1. rocksalt-structured GaN with substitutional In at a cation fraction of 16.7%, unstressed, disorder represented by a single Ga<sub>40</sub>In<sub>8</sub>N<sub>48</sub> quasirandom cell: r²SCAN (remark: the same calculation in r2SCAN+rVV10 missed its lab check) ΔE relative to wurtzite 876.7 meV per formula unit
2. rs-GaN with 4.17 cation% Ca and 4.17 cation% Si, unstressed, disorder represented by a single Ga<sub>44</sub>Ca<sub>2</sub>Si<sub>2</sub>N<sub>48</sub> quasirandom cell: r²SCAN (remark: the same calculation in r2SCAN+rVV10 missed its lab check) ΔE relative to wurtzite 875.1 meV per formula unit
3. aluminum-doped Ga<sub>0.75</sub>Sc<sub>0.25</sub>N, hexagonal BN-like polymorph with planarity enforced, 50% cation-site doping, unstressed, disorder represented by a single Al<sub>24</sub>Sc<sub>12</sub>Ga<sub>12</sub>N<sub>48</sub> quasirandom cell: LDA (remark: not checked against measurements) ΔE relative to wurtzite 135.9 meV per formula unit
4. rock salt AlN with Zn on 4.17% of the cation sites and Si on 4.17% of the cation sites, stress-free, one quasi-random Al44Zn2Si2N48 cell: HSE06 on r2SCAN+rVV10 geometries (remark: the same calculation in r2SCAN+rVV10 missed its lab check) ΔE relative to wurtzite 352.0 meV per formula unit
5. zinc blende GaN with Zn on 18.8% of the cation sites and compensating vacancies on 6.25% of the N sites, stress-free, one quasi-random Ga39Zn9N45 cell: PBEsol (remark: not checked against measurements) ΔE relative to wurtzite 27.8 meV per formula unit
6. Sr-doped zinc-blende ZnO (16.7% of cations replaced), unstressed, disorder represented by a single Zn<sub>40</sub>Sr<sub>8</sub>O<sub>48</sub> quasirandom cell: r²SCAN (remark: not checked against measurements) ΔE relative to wurtzite 31.0 meV per formula unit
7. rocksalt-structured ZnO with substitutional Mg at a cation fraction of 66.7%, unstressed, disorder represented by a single Mg<sub>32</sub>Zn<sub>16</sub>O<sub>48</sub> quasirandom cell: r²SCAN (remark: the same calculation in r2SCAN+rVV10 missed its lab check) ΔE relative to wurtzite -79.7 meV per formula unit
8. Lu-doped zinc-blende Ga<sub>0.75</sub>Sc<sub>0.25</sub>N (12.5% of cations replaced), unstressed, disorder represented by a single Ga<sub>30</sub>Sc<sub>12</sub>Lu<sub>6</sub>N<sub>48</sub> quasirandom cell: PBEsol (remark: not checked against measurements) ΔE relative to wurtzite 66.2 meV per formula unit
9. ZB AlN containing 8.33% zinc and 8.33% silicon (cation basis), unstressed, disorder represented by a single Al<sub>40</sub>Zn<sub>4</sub>Si<sub>4</sub>N<sub>48</sub> quasirandom cell: PBEsol (remark: not checked against measurements) ΔE relative to wurtzite 8.3 meV per formula unit
10. rs-AlN with 12.5 cation% Be and 12.5 cation% Si, unstressed, disorder represented by a single Al<sub>36</sub>Be<sub>6</sub>Si<sub>6</sub>N<sub>48</sub> quasirandom cell: HSE06 on r2SCAN+rVV10 geometries (remark: the same calculation in r2SCAN+rVV10 missed its lab check) ΔE relative to wurtzite 396.6 meV per formula unit
11. layered hexagonal (held flat) AlN with compensating vacancies on 4.17% of the cation sites and compensating vacancies on 4.17% of the N sites, fully relaxed Al<sub>46</sub>N<sub>46</sub> supercell: r2SCAN+rVV10 (remark: not checked against measurements) ΔE relative to wurtzite 135.7 meV per formula unit
12. layered hexagonal Al<sub>0.75</sub>Sc<sub>0.25</sub>N, held flat, with Hf substituted on 18.8% of cation sites and 6.25% of cation sites left vacant for charge compensation, unstressed, disorder represented by a single Al<sub>24</sub>Sc<sub>12</sub>Hf<sub>9</sub>N<sub>48</sub> quasirandom cell: r2SCAN+rVV10 (remark: not checked against measurements) ΔE relative to wurtzite 21.7 meV per formula unit
13. rs-AlN with 25 cation% Zn and 25 cation% Ti, unstressed, disorder represented by a single Al<sub>24</sub>Zn<sub>12</sub>Ti<sub>12</sub>N<sub>48</sub> quasirandom cell: PBEsol (remark: the same calculation in r2SCAN+rVV10 missed its lab check) ΔE relative to wurtzite 155.7 meV per formula unit
14. layered hexagonal (held flat) AlN with B on 16.7% of the cation sites, with the dopants filling adjacent basal planes in turn, stress-free, Al40B8N48 cell: HSE06 on r2SCAN+rVV10 geometries (remark: not checked against measurements) ΔE relative to wurtzite 366.2 meV per formula unit
15. ZB GaN containing 16.7% calcium and 8.33% tantalum (cation basis), unstressed, disorder represented by a single Ga<sub>36</sub>Ca<sub>8</sub>Ta<sub>4</sub>N<sub>48</sub> quasirandom cell: PBEsol (remark: not checked against measurements) ΔE relative to wurtzite 83.3 meV per formula unit
16. Lu-doped zinc-blende Al<sub>0.75</sub>Sc<sub>0.25</sub>N (4.17% of cations replaced), unstressed, disorder represented by a single Al<sub>34</sub>Sc<sub>12</sub>Lu<sub>2</sub>N<sub>48</sub> quasirandom cell: r2SCAN+rVV10 (remark: not checked against measurements) ΔE relative to wurtzite 112.4 meV per formula unit
17. nonpolar layered hexagonal AlN in which the layers are held flat and scandium substitutes for 33.3% of all cations while occupying only alternate basal layers, fully relaxed Al<sub>32</sub>Sc<sub>16</sub>N<sub>48</sub> supercell: r²SCAN (remark: not checked against measurements) ΔE relative to wurtzite 113.4 meV per formula unit
18. nonpolar layered hexagonal AlN with its layers kept flat and 41.7% of its cation sites taken by Sc in unbroken chains along c, fully relaxed Al<sub>28</sub>Sc<sub>20</sub>N<sub>48</sub> supercell: LDA (remark: not checked against measurements) ΔE relative to wurtzite 30.2 meV per formula unit
19. zinc blende AlN with Mg on 25% of the cation sites and Ti on 25% of the cation sites, stress-free, one quasi-random Al24Mg12Ti12N48 cell: LDA (remark: not checked against measurements) ΔE relative to wurtzite 81.4 meV per formula unit
20. Lu-doped zinc-blende Ga<sub>0.75</sub>Sc<sub>0.25</sub>N (8.33% of cations replaced), unstressed, disorder represented by a single Ga<sub>32</sub>Sc<sub>12</sub>Lu<sub>4</sub>N<sub>48</sub> quasirandom cell: LDA (remark: not checked against measurements) ΔE relative to wurtzite 63.1 meV per formula unit
21. scandium-doped GaN, hexagonal BN-like polymorph with planarity enforced, 29.2% cation-site doping, unstressed, disorder represented by a single Ga<sub>34</sub>Sc<sub>14</sub>N<sub>48</sub> quasirandom cell: r2SCAN+rVV10 (remark: not checked against measurements) ΔE relative to wurtzite 234.9 meV per formula unit
22. vacancy-compensated Si-doped rocksalt AlN (Si on 18.8% and vacancies on 6.25% of all cation sites), unstressed, disorder represented by a single Al<sub>36</sub>Si<sub>9</sub>N<sub>48</sub> quasirandom cell: r2SCAN+rVV10 (remark: this method missed its lab check) ΔE relative to wurtzite 343.0 meV per formula unit
23. rocksalt-structured GaN with substitutional Sc at a cation fraction of 25%, unstressed, disorder represented by a single Ga<sub>36</sub>Sc<sub>12</sub>N<sub>48</sub> quasirandom cell: r2SCAN+rVV10 (remark: this method missed its lab check) ΔE relative to wurtzite 472.4 meV per formula unit
24. lutetium-doped Ga<sub>0.75</sub>Sc<sub>0.25</sub>N, hexagonal BN-like polymorph with planarity enforced, 2.08% cation-site doping, unstressed, disorder represented by a single Ga<sub>35</sub>Sc<sub>12</sub>LuN<sub>48</sub> quasirandom cell: r2SCAN+rVV10 (remark: not checked against measurements) ΔE relative to wurtzite 256.1 meV per formula unit